Compound & Space group & Theory & Remark & Result \\
\hline
RbBS2 & R-3c & HSE06 & - & electronic part of the relative permittivity (ε_el) 3.25; refractive index n 1.80; optical anisotropy Δn 0.319; reflectivity below the band gap 0.082; electronic polarizability 10.8 Å³ per formula unit \\
BiRuO4 & Cmcm & r2SCAN & has imaginary modes & minimum phonon frequency (negative if imaginary) -80 cm⁻¹; phonon cutoff frequency 827 cm⁻¹; highest long-wavelength LO phonon frequency ω_LO 823 cm⁻¹ \\